1. S incorporated interstitially just under the mixed Al–Ru termination of RuAl(110), S: 1.3 at./nm², strongest-binding site ≤ 2.15 Å deep: r2SCAN+rVV10 on rescaled rev-vdW-DF2 geometries (remark: the same calculation in rev-vdW-DF2 missed its lab check on pure metals; the slab may have a lower magnetic state; metastable, as a structure with a displaced host atom lies over 1 eV lower) S incorporation energy referenced to gaseous H$_2$S minus H$_2$ (negative means exothermic) 3.11 eV, E − E(S on surface) 5.39 eV